DFT-r2SCAN gives tetragonal PbZn4SSe4 [I-4m2, #119] a ΔEf of -0.74 eV per atom.

DFT-PBEsol gives rhombohedral ordered Cs0.5Rb0.5H [R3m, #160] a static relative permittivity of 8.1.

DFT-HSE06 gives CuAu-ordered Ga0.5Al0.5As (pressurized to 2 GPa) a theoretical smallest valence-to-conduction band gap at the same k-point of 2.092 eV.

DFT-PBEsol predicts that cubic Sr3CaSO3 [Pm-3m, #221] (remark: doubtful: the cell and its end members may not have kept one structure) has an enthalpy of mixing ΔH_mix from the Pm-3m end members Sr3CaO4 and Sr3CaS4 of 266.1 meV atom⁻¹.

HISS+SOC predicts that orthorhombic ordered LaSe1.5S0.5 [Imm2, #44] (remark: doubtful: it includes the strain energy of another functional's geometry) has an enthalpy of mixing ΔH_mix from the Immm end members LaSe2 and LaS2 of 30.96 meV atom⁻¹.

SCAN+rVV10 gives cubic HfIn3N4 [Pm-3m, #221] an electronic DOS in a window of about ±0.2 eV centered on the Fermi energy of 0.258 states/eV per atom.

DFT-r2SCAN gives trigonal In4B2As3Sb3 [P3m1, #156] an average volume per atom of 26.7 Å^3/atom.

DFT-r2SCAN predicts that monoclinic Zn5NiO6 [C2/m, #12] has a lowest optical phonon frequency at Γ (imaginary shown as negative) of 138.7 1/cm.

PET-OMAD-S (machine-learned potential) predicts that tetragonal ordered Ga0.4Al0.6N [I4/mmm, #139] (pressurized to 6 GPa) has an average volume per atom of 8.6 Å^3/atom.

M05-2X gives MgZnSSe [P63mc] a theoretical electronic band gap of 5.46 eV.

DFT (LDA) gives trigonal V3S4Se2 [P3m1, #156] (lattice fixed to that of Sn3S4Se2) a magnetic moment of 0.37 Bohr magnetons per atom.

DFT-r2SCAN gives hexagonal VIrRh [P63/mmc, #194] an electronic DOS in a window of about ±0.2 eV centered on the Fermi energy of 0.785 states/eV per atom.

DFT-PBEsol gives hexagonal HfCuSn [P63mc, #186] an electronic DOS in a window of about ±0.2 eV centered on the Fermi energy of 0.381 states/eV per atom.

DFT (LDA) predicts that cubic FeNbF6 [Fm-3m, #225] has a magnetic moment of 0.38 Bohr magnetons per atom.

PET-OMAD-S (machine-learned potential) gives La2AuZnSi2 [P-6m2] a c44 of 48.37 GPa, an isotropic Poisson ratio (VRH) of 0.280, a polycrystalline longitudinal sound velocity of 4.375 km/s, a polycrystalline transverse sound velocity of 2.420 km/s and an elastic Debye temperature θD of 285.8 K.

DFT-PBEsol predicts that hexagonal W3Te4 [P63/m, #176] (+3% [1-100] uniaxial strain) (remark: without LO-TO splitting) has a highest Γ-point phonon frequency of 207 1/cm.

DFT-r2SCAN predicts that monoclinic GaAlO3 [Cm, #8] has an average ε∞ of 2.747 and a direction-averaged n(0) of 1.657.

DFT-r2SCAN predicts that Mg2SnGeN4 [I-4] has an effective mass of electrons of 0.21 mₑ.

DFT-PBEsol gives tetragonal SrNbNO2 [P4mm, #99] a ΔEf of -2.37 eV per atom.

HSE03 gives tetragonal Cu2CaGeTe4 [I-42m, #121] (-2.4% biaxial strain parallel to (100), zero out-of-plane strain) a theoretical smallest valence-to-conduction band gap at the same k-point of 1.602 eV, a strain energy of 9.968 meV atom⁻¹ and a mean biaxial stress (tension positive) of -2.270 GPa.

DFT-r2SCAN gives hexagonal MoP ((11-20) biaxial strain, ε = -3%) a lattice parameter a of 3.186 Å, a c-axis lattice parameter of 3.084 Å, a ρ of 7.566 g/cc, a mean nearest-neighbor separation of 2.404 Å, a shortest P–X distance (X in the first shell) of 2.404 Å and a longest P bond length in the first coordination shell of 2.429 Å. In experiments on unstrained MoP (P-6m2), the density is 7.34 g/cm³. In experiments on unstrained MoP (WC type, P-6m2), a = 3.23, c = 3.2 Å.

DFT-HSE06 gives TiNbWAl [I4/mmm] a ΔEf of -0.26 eV per atom.

DFT-r2SCAN gives cubic CuIn2 [Fm-3m, #225] an average volume per atom of 20.8 Å^3/atom.

PBEsol+D3(BJ) gives Ge2SSe3 [Cm] an average volume per atom of 24.9 Å^3/atom.